Q: What does r²SCAN give for ZnO (No. 186) (wurtzite, equibiaxial tensile strain in the (10-10) plane, out-of-plane stress relaxed)?
A: The distance between the Zn-O neighbours that the load stretches most (at 10% biaxial strain) is 2.094 Å and the distance between the Zn-O neighbours that the load stretches most (at 12% biaxial strain) is 2.137 Å.